DFT results

- SrCaYRuO₆ in P2₁: DFT (r2SCAN) shear modulus 73 GPa, Young's modulus 188 GPa
- Ba₂YInTe₅ in Cmc2₁: DFT (r2SCAN) shear modulus 17 GPa, Young's modulus 42 GPa
- Cu₂TiSe₃ in C2/m: r²SCAN+rVV10 shear modulus 31 GPa, Young's modulus 80 GPa
- LaPd₄Sn₁₂ in Im-3: DFT (PBEsol) shear modulus 17 GPa, Young's modulus 47 GPa
- Ba₃In₂P₄ in C2/c: DFT (r2SCAN) shear modulus 23 GPa, Young's modulus 59 GPa
- Nd₂Ga₂Ge in Cmcm: DFT (r2SCAN) shear modulus 53 GPa, Young's modulus 130 GPa
- ScBC in P6₃/mmc: DFT (r2SCAN) shear modulus 225 GPa, Young's modulus 510 GPa
- A-type Y2O3 in P-3m1: DFT (r2SCAN) shear modulus 52 GPa, Young's modulus 140 GPa; vs expt.: Y2O3 (Ia-3): shear modulus 67 GPa, Young's modulus 180 GPa (ceramic, 298 K)
- NbPtGe in Pnma: DFT (r2SCAN) shear modulus 57 GPa, Young's modulus 157 GPa
- PbLu₂Te₄ in P2/m: r²SCAN+rVV10 shear modulus 25 GPa, Young's modulus 63 GPa
- Pt₈In₂P in P4/mmm: DFT (r2SCAN) shear modulus 68 GPa, Young's modulus 185 GPa
- ZrRhGe in Pnma: DFT (r2SCAN) shear modulus 87 GPa, Young's modulus 224 GPa
- BaCoTeO₆ in P312: r²SCAN+U shear modulus 46 GPa, Young's modulus 120 GPa
- Rb₂GeS₃ in C2/m: DFT (r2SCAN) shear modulus 5 GPa, Young's modulus 15 GPa
- Tb₃GaC in Pm-3m: DFT (r2SCAN) shear modulus 66.6 GPa, Young's modulus 157 GPa
- β-MnNi: DFT (r2SCAN) shear modulus 70 GPa, Young's modulus 183 GPa